At the DFT (r2SCAN) level, an In atom (bonded to 6 O; to 5 O without the defect; 2.81 Å from the defect) at interstitial H (charge +1; as a hydroxyl; nearest metals Zn at 2.5 Å, Ga at 2.5 Å, In at 2.6 Å, In at 2.8 Å and In at 2.9 Å) in amorphous In-Ga-Zn oxide (In:Ga:Zn = 3:1:2) (remark: not checked against measurements; a learned potential made the glass; without the cell's charged background, about 0.2 eV higher per unit of positive charge; with the core hole its sign may differ) shows an initial-state In 1s binding-energy shift (relative to its element's mean in the defect-free film) of -0.09 eV and an initial-state In 1s binding-energy shift (relative to the same atom without the defect) of 0.10 eV.

At the DFT (r2SCAN) level, an In atom (bonded to 6 O; 3.15 Å from the defect) at interstitial H (charge +1; as a hydroxyl; nearest metals Ga at 2.5 Å, In at 2.7 Å, In at 2.8 Å, Ga at 3.1 Å and In at 3.1 Å) in amorphous InGaZnO₄ (a-InGaZnO₄) (remark: not checked against measurements; a learned potential made the glass; without the cell's charged background, about 0.2 eV higher per unit of positive charge; with the core hole its sign may differ) shows an initial-state In 1s binding-energy shift (relative to its element's mean in the defect-free film) of 0.22 eV and an initial-state In 1s binding-energy shift (relative to the same atom without the defect) of -0.01 eV.